Computed values

Calculations on the gas-phase oxidative addition Ir(acac)(CO)2 + PH3 → IrH(acac)(PH2)(CO)2 (acac: acetylacetonate) with ωB97X-D3(BJ) yield a q_Hirshfeld(Ir) in the first reactant of 0.09 e, a length of the reacting P–H bond in the second reactant of 1.42 angstrom, a MBO(P–H) for the reacting bond in the second reactant of 0.98 and a q_Hirshfeld(P) in reactant 2 of 0.02 e.